Calculated properties

an O vacancy near the interface of monoclinic HfO₂ with its (001) face on amorphous SiO₂ (d = 0.2 Å from interface 1 into m-HfO₂) was studied in HISS (remark: one site in one model; shallow levels aren't counted; the defect moves or rebonds away from this site), where its lowest-formation-energy charge state at the VBM of monoclinic HfO₂ equals 2 e and its most stable charge state with the Fermi level at the conduction-band minimum of monoclinic HfO₂ equals -2 e.